Crystal & Space group & System & Method & Remark & Specific surface energy [J/m^2] \\
\hline
Zn$_{2}$BeSeTe$_{2}$ & P3m1, No. 156 & (11-20)-oriented surface, 6.1 Å slab & r2SCAN+SOC & doubtful: it includes the strain energy of another functional's geometry & 0.4 \\
HfCuZn intermetallic & P-6m2, No. 187 & (11-20)-oriented surface, 6.4 Å slab & PBEsol & - & 2.0 \\
Rb4GaI5 & I4 & (110) surface, 15.9 Å film & SevenNet-0+D3(BJ) (machine-learned potential) & - & 0.2 \\
Sr8N4O & F-43m & (001) surface, 5.4 Å film & mBEEF & doubtful: it includes the strain energy of another functional's geometry & 0.4 \\
BaCuCoF6 & C2 & (100) surface, 8.4 Å film & PBEsol & - & 0.4 \\
β-AlLiH$_{4}$ & - & (001)-oriented surface, 13.0 Å slab & HSE06 & - & 0.1 \\
titanium cobalt nickel silicide TiCo$_{2}$NiSi$_{2}$ & Pmn2$_{1}$, No. 31 & (100)-oriented surface, 5.4 Å slab & MACE-MPA-0 (machine-learned potential) & - & 2.4 \\
Al$_{5}$P$_{4}$As & Cm, No. 8 & (010)-oriented surface, 7.8 Å slab & MACE-MPA-0 (machine-learned potential) & - & 0.8 \\
Ca$_{2}$Ge$_{3}$O$_{8}$ & C2/m, No. 12 & (110)-oriented surface, 5.1 Å slab & HISS & doubtful: it includes the strain energy of another functional's geometry & 0.9 \\
BaGaAl intermetallic & P-6m2, No. 187 & (11-20)-oriented surface, 17.7 Å slab & r2SCAN+D3(BJ)-ATM & - & 1.0 \\
La$_{2}$PTe & R3m, No. 160 & (11-20)-oriented surface, 17.0 Å slab & r2SCAN & - & 1.0 \\
Sc$_{6}$C$_{2}$Bi$_{3}$ & I4/mmm, No. 139 & (101)-oriented surface, 8.7 Å slab & HSE06 & doubtful: it includes the strain energy of another functional's geometry & 1.0 \\